SnLi$_2$N$_2$ [#164] by WC → calculated direct gap E$_g$,dir 2.227 eV
SnHgSeTe [Pmc21] by SCAN+rVV10 → volume 28 Å³ per atom
Ru$_3$Ta$_2$Y [#123] by PET-OMAD-S (machine-learned potential) → elastic modulus C$_{11}$ 331.3 GPa, elastic modulus C$_{12}$ 111.5 GPa, elastic modulus C$_{13}$ 85.75 GPa, elastic modulus C$_{33}$ -34.17 GPa, elastic modulus C$_{44}$ 57.69 GPa
Al$_3$P$_2$Sb [#119], (001) plane strained biaxially by -1% by LDA → strain energy per atom 1.660 meV atom⁻¹, average in-plane stress (tensile positive) -1.149 GPa